Compound & Symmetry & Method & Result \\
\hline
UIBr2 & Cmcm & r²SCAN+rVV10 shifted to the HSE06 gap & refractive index n$_a$ at 589 nm 2.83; RI at 589 nm (along b) 2.24; refractive index at 589 nm for light polarized along c 2.29 \\
SrMo(BO$_3$)$_2$ & R$\bar{3}$, no. 148 & hybrid DFT (HSE06) & calculated E$_g$ 1.7 eV \\
Hg2MnTa2Se6 & C2/m & r²SCAN+rVV10 & density of electronic states at ε$_F$ 0.063 per eV per atom \\
NaCdSb & Pnma, no. 62 & r²SCAN+rVV10 shifted to the HSE06 gap & calculated energy difference ΔE (absorption onset minus band gap) 0.28 eV; E$_{onset}$ (direct absorption, α = 10/μm) 1.51 eV; α at 589 nm (direct transitions only) 18 per μm; η$_{max}$ of an ideal 0.5 μm thick solar cell (direct transitions only) 16.7 % \\
Mn$_{23}$B$_2$C$_4$ & Imm2, no. 44 & DFT (r2SCAN) & per-atom electron population of the occupied Mn(3d) states 5.7; centroid of the occupied Mn 3d PDOS (E$_F$ = 0) -2.84 eV; per-atom electron population of the occupied B(2p) states 2.9; centroid of the occupied B 2p PDOS (E$_F$ = 0) -4.09 eV; per-atom electron population of the occupied C(2p) states 3.6; centroid of the occupied C 2p PDOS (E$_F$ = 0) -5.15 eV \\
MnV$_3$(PO$_4$)$_6$ & P1, no. 1 & r²SCAN+U & net magnetization 0.1 μ_B/atom \\
ScRhGaAl$_4$ & P4/mmm, no. 123 & DFT (r2SCAN) & shear modulus 70.0 GPa; Young's modulus E 173 GPa; Poisson's ratio ν 0.24; density ρ 4.61 g/cm³; hydrostatic bulk modulus 109 GPa; universal anisotropy index A^U 0.21 \\
BaReN3 & C2/c & DFT (r2SCAN) & CBM effective mass 2.80 m_0 \\